DFT results

| Crystal | Space group | Case | Method | Remark | Result |
|---|---|---|---|---|---|
| wurtzite-stannite Cu2MgS4Si | - | substitutional Ti impurity at the Cu site (TiCu), substitution level 1/8 | GGA-PBEsol | - | substitution energy E_sub 1.09 eV |
| RbCrI3 | C2/m | (100) surface, 6.8 Å film | HSE | doubtful: the cell's symmetry or starting geometry may have kept it from a lower structure | E_vac − E_CBM 3.18 eV |